DFT results

- Li₂MnCrO₄ (space group C2/c): r²SCAN+U shifted to the HSE06 gap direct absorption onset at α = 1 μm⁻¹ 3.24 eV, theoretical absorption onset energy minus bandgap 0.04 eV, direct absorption onset at α = 10 μm⁻¹ 3.99 eV, α_dir(589 nm) 0.00 per μm, maximum theoretical PV efficiency for a 0.5-micrometer-thick absorber (direct absorption only) 2.5 %
- NaCu2AuCl8 (space group P2/m): DFT-HSE06 largest absolute integrated magnetization in any Cu atomic sphere 0.65 μ_B, largest absolute integrated magnetization in any Cl atomic sphere 0.15 μ_B